| crystal | space group | case | functional | remark | density of states within about 0.2 eV of the Fermi level [states/eV per atom] |
|---|---|---|---|---|---|
| gallium antimonide (100) surface | I-4m2, No. 119 | 10.9-Å-thick slab | DFT (LDA) | doubtful | 0.362 |
| hcp iridium (10-10) surface | P63/mmc, No. 194 | 11.8-Å-thick slab | DFT (PBEsol) | - | 1.361 |
| As2 Co2 Sr1 (101) surface | I4/mmm, No. 139 | 3.7-Å-thick slab | DFT (PBE) | - | 1.495 |
| ZrGe | - | (10-10) film, about 10 Å thick | rev-vdW-DF2 | doubtful | 0.298 |
| Au2Cu | P-3m1 | (0001) surface, 13.2 Å film | DFT (PBEsol) | doubtful: the k-mesh, or the interpolation on it, may be too coarse | 0.290 |
| rock-salt ScSb | Fm-3m | (001) surface, 14.7 Å film | DFT (PBEsol) | - | 0.177 |
| C2 V1 W1 Zr1 | R3m, No. 160 | - | DFT (r2SCAN) | - | 0.295 |
| C54 titanium disilicide | Fddd, No. 70 | - | DFT (PBEsol) | - | 0.367 |